Crystal	Symmetry	System	Method	Remark	Result
Li$_2$MgH$_4$(010) surface	Pbam, No. 55	-	r²SCAN+rVV10	-	ionization energy 5.95 eV
Si2ON2	Cmc21	temperature: 300	Boltzmann equation in PET-MAD, on a structure that the potential relaxed and DFT didn't	-	mean lattice thermal conductivity at 300 K by the Boltzmann equation in a learned potential 80.95 W/(m K); lattice thermal conductivity in its best direction at 300 K by the Boltzmann equation in a learned potential 86.47 W/(m K); lattice thermal conductivity in its worst direction at 300 K by the Boltzmann equation in a learned potential 73.60 W/(m K); ratio of the best direction's lattice thermal conductivity to the worst's at 300 K by the Boltzmann equation in a learned potential 1.17; mean lattice thermal conductivity with one isotope of each element at 300 K by the Boltzmann equation in a learned potential 82.19 W/(m K); mean width of the phonons, as a share of their frequency, at 300 K by the Boltzmann equation in a learned potential 0.37 %
Rb$_2$SnO$_2$	P2$_1$2$_1$2$_1$, No. 19	-	HSE06+D3	-	magnetic moment 0.00 μB per atom
ordered Mg$_{0.2}$Hg$_{0.8}$Se	I$\bar{4}$m2, No. 119	-	r²SCAN+rVV10	-	magnetic moment 0.00 μB per atom
TaMo$_7$(105) surface	Immm, No. 71	-	r2SCAN meta-GGA	-	surface energy 3.28 J/m²
Ba$_3$ZnO$_4$	Pnma, No. 62	-	r²SCANh	-	calculated band gap 4.28 eV
Cu$_3$TaTe$_4$	P$\bar{4}$3m, No. 215	-	r2SCAN meta-GGA	-	electronic permittivity 8.85
NH4CdCl3-type RbPbI$_3$	-	-	a photodiode's simulation (drift-diffusion, with HSE06's gap and AMSET on r²SCAN's bands)	for evenly absorbed light, since the calculation absorbs none	photodiode bandwidth 0.21 GHz; saturation current density 46.2 A/cm²
Mg$_3$V$_2$O$_8$	C2/m, No. 12	-	BSE on r²SCAN	-	linear dichroism of the O K edge 2.60 Mb; depth of the O K edge's first peak under the conduction band by the Bethe-Salpeter equation 3.0 eV
BaMgO2	P3121	-	Boltzmann equation in the hybrid HSE06	-	share of the lattice thermal conductivity that is tunnelling between modes at 300 K by the Boltzmann equation in HSE06 10.64 %; ratio of the best direction's lattice thermal conductivity to the worst's at 300 K by the Boltzmann equation in HSE06 1.03; lattice thermal conductivity in its worst direction at 300 K by the Boltzmann equation in HSE06 3.91 W/(m K); mean width of the phonons, as a share of their frequency, at 300 K by the Boltzmann equation in HSE06 2.55 %; mean lattice thermal conductivity in HSE06 at 300 K 3.95 W/(m K)
CaAl2Si2-type BaMg$_2$As$_2$	-	temperature: 300, mass of: Ba, mass: 40.1	Boltzmann equation in r²SCAN, with Ba's mass set to 40.1	-	mean lattice thermal conductivity at 300 K by the Boltzmann equation in r2SCAN, with one element's mass changed 7.37 W/(m K); lattice thermal conductivity in its best direction at 300 K by the Boltzmann equation in r2SCAN, with one element's mass changed 8.21 W/(m K); lattice thermal conductivity in its worst direction at 300 K by the Boltzmann equation in r2SCAN, with one element's mass changed 5.69 W/(m K); ratio of the best direction's lattice thermal conductivity to the worst's at 300 K by the Boltzmann equation in r2SCAN, with one element's mass changed 1.44; mean lattice thermal conductivity with one isotope of each element at 300 K by the Boltzmann equation in r2SCAN, with one element's mass changed 7.45 W/(m K); mean width of the phonons, as a share of their frequency, at 300 K by the Boltzmann equation in r2SCAN, with one element's mass changed 0.94 %
MnAs$_2$S$_4$	C2/m, No. 12	-	r²SCAN+rVV10	-	bulk modulus 29 GPa
Cu$_2$CdSnTe$_3$Se	Cm, No. 8	-	HSE06 hybrid DFT	-	magnetic moment 0.00 μB per atom
ordered Ga$_{0.25}$Al$_{0.75}$Sb	P$\bar{4}$3m, No. 215	-	HSE06 hybrid DFT	-	calculated least direct gap 1.34 eV
YSb$_3$S$_6$	P2$_1$/m, No. 11	-	r²SCAN+rVV10	-	volume 24.4 Å³ per atom
YGaN$_2$	Pmc2$_1$, No. 26	-	G0W0 with the Wannier-Mott model (from r²SCAN)	with the binding by the Wannier-Mott model	energy of the lowest direct exciton by G0W0 and the Bethe-Salpeter equation 2.39 eV